| formula | space group | case | functional | remark | result |
|---|---|---|---|---|---|
| Co2V2O7 | C2/m | (010) surface, 8.5 Å film | r2SCAN+rVV10 | - | calculated band gap 1.16 eV |
| Ba<sub>5</sub>SrO<sub>6</sub> | C2/m, No. 12 | - | DFT (r2SCAN) | - | direction-averaged hole mass m<sub>h</sub> (harmonic mean) 1.044 m₀ |
| gadolinium(III) telluride(100) surface | Pnma, No. 62 | 11.9 Å film | hybrid DFT (HSE06) | - | conduction band minimum below the vacuum level 5.24 eV |
| KLi<sub>2</sub>SbSe<sub>4</sub>(100) surface | I-42m, No. 121 | 10.5 Å film | HSE12 | - | conduction band minimum below the vacuum level 3.82 eV |
| TlSe-type InGaTe2 | I4/mcm | (100) surface, 12.4 Å film | r2SCAN+rVV10 | - | calculated band gap 0.32 eV |
| ZrRhAs(110) surface | F-43m, No. 216 | 10.7 Å film | WC | - | conduction band minimum below the vacuum level 3.69 eV |
| ordered Sc<sub>0.625</sub>In<sub>0.375</sub>N | Pmmm, No. 47 | neutral scandium-site vacancy (site 1 of 2), 32-atom cell, from the pure elements | AM05 | doubtful: it includes the strain energy of another functional's geometry | defect formation energy 9.19 eV |
| B2 VRu | Pm-3m, No. 221 | tin dopant on a vanadium site, 1 in 16 | DFT (r2SCAN) | - | a 3.002 angstrom; mean dopant-site bond length (CN = 8) 2.682 angstrom; relative change in volume per atom 1.544 % |
| Ru<sub>2</sub>NiAl<sub>3</sub>(101) surface | P4/mmm, No. 123 | 8.4 Å film | DFT (PBEsol) | - | surface energy per unit area 2.76 J/m2 |
| Zr<sub>4</sub>AlGe<sub>7</sub> | C2, No. 5 | neutral aluminum on the germanium site (site 2 of 5), 48-atom cell, from the pure elements | hybrid DFT (HSE06) | doubtful: it includes the strain energy of another functional's geometry | defect formation energy -0.10 eV |
| americium(III) chloride(0001) surface | P6<sub>3</sub>/m, No. 176 | 8.2 Å film | HSE03 | - | net magnetic moment μ 1.50 μB/atom |
| MnAu<sub>5</sub>Cu<sub>6</sub>(001) surface | Immm, No. 71 | 5.9 Å film | hybrid DFT (HSE06) | doubtful: it includes the strain energy of another functional's geometry | surface energy per unit area 1.14 J/m2 |
| SrSn<sub>2</sub>Se<sub>3</sub>(010) surface | Pmc2<sub>1</sub>, No. 26 | 11.0 Å film | DFT (r2SCAN) | - | surface energy per unit area 0.29 J/m2 |
| Be3ZnCd2Se3Te3 | P31m | - | TPSSh | doubtful: it includes the strain energy of another functional's geometry | excess enthalpy over a mechanical mixture of P3m1 BeCdSeTe and P3m1 BeZnSeTe -2.040 meV atom⁻¹ |
| Zr<sub>4</sub>NbCN<sub>4</sub> | R-3m, No. 166 | neutral zirconium-site vacancy (next to 6 N), 30-atom cell, from the pure elements | SevenNet-l3i5 (machine-learned potential) | - | defect formation energy 2.88 eV |
| wolframite-type magnesium molybdate | - | silicon dopant on an oxygen site (next to 1 Mg and 2 Mo), 1 in 16 | PBEsol+DMFT | - | highest long-lived on-site d-electron moment in the paramagnetic (PM) phase 0.809 μ_B; maximum short-time (τ = 0) d-shell moment 1.677 μ_B |
| Sc2BiSbO8 | Cmmm | (010) surface, 10.4 Å film | HISS | - | calculated band gap 3.07 eV |
| B2NP | P-4m2 | - | BEEF-vdW | - | calculated band gap 1.43 eV |
| Pd<sub>2</sub>Au<sub>3</sub>Sn<sub>2</sub>(100) surface | C2/m, No. 12 | 13.8 Å film | r2SCAN+SOC | doubtful: it includes the strain energy of another functional's geometry | surface energy per unit area 0.92 J/m2 |
| Sr2MgZn | - | (110) film, about 8 Å thick, with Tl for the outermost Mg | v2-sregTM | doubtful | DOS within ~0.2 eV of E<sub>F</sub> 1.035 states/eV per atom |
| CaV<sub>2</sub>O<sub>5</sub> | Pmmn, No. 59 | - | DD-RSH-CAM | - | calculated highest occupied to lowest unoccupied eigenvalue gap 5.142 eV; largest single-site spin moment (m<sub>max</sub>) 0.825 μ_B |
| ordered Mg<sub>0.5</sub>Hg<sub>0.5</sub>S | R-3m, No. 166 | - | DFT (PBEsol) | without LO-TO splitting | highest phonon wavenumber at q = 0 (without LO–TO splitting) 381 cm-1 |
| MgZn<sub>2</sub>S<sub>2</sub>Te(100) surface | Imm2, No. 44 | 10.0 Å film | DFT (PBEsol) | - | ionization potential (IP) 5.23 eV |
| Cd<sub>2</sub>HgS<sub>3</sub> | Imm2, No. 44 | - | DFT (LDA) | - | average volume per atom 24.0 Å3/atom |
| potassium hexafluoroiridate(V) | R-3m, No. 166 | (11-20)-oriented surface, 3.8 Å film | hybrid DFT (HSE06) | - | average nearest-neighbor distance ⟨d<sub>NN</sub>⟩ 1.988 angstrom; geometric slab thickness excluding atomic radii 2.560 angstrom; closest atom–atom distance 1.869 angstrom |
| Ru5Pt | P-6m2 | (11-20) surface, 8.1 Å film | DFT (LDA) | - | work function 4.74 eV |
| HfVO<sub>4</sub> | P2/c, No. 13 | neutral lithium in an interstitial position, 24-atom cell | DFT (r2SCAN) | - | largest displacement of a host atom 0.157 angstrom |
| L10 VRh | - | germanium dopant on a rhodium site, 1 in 16 | r2SCAN+rVV10+SOC | - | energy of substitution -0.22 eV |
| ordered InTe<sub>0.5</sub>Se<sub>0.5</sub> | R-3m, No. 166 | - | DFT (PBEsol) | - | DOS within ~0.2 eV of E<sub>F</sub> 0.470 states/eV per atom; average v<sub>F</sub> 8.263 10⁵ m/s |
| BaLaNO | Pmc2<sub>1</sub>, No. 26 | neutral barium-site vacancy, 32-atom cell | r2SCAN+D3(BJ)-ATM | doubtful: it relaxed to a cell whose proportions differ from the given one's by over 8% | net spin magnetic moment per cell 2 μ_B; largest single-site spin moment (m<sub>max</sub>) 0.599 μ_B |
| Pt<sub>3</sub>Ni<sub>5</sub> | P4/mmm, No. 123 | - | DFT (r2SCAN) | - | K<sub>0</sub> 228 GPa |
| CdGa2SiO6 | P-3m1 | neutral Cd vacancy, 40-atom cell | DFT (LDA) | doubtful: the moment doesn't fit the electron count, so bands are partly filled on this k-mesh | net spin magnetic moment per cell 0.626 μ_B; largest single-site spin moment (m<sub>max</sub>) 0.066 μ_B |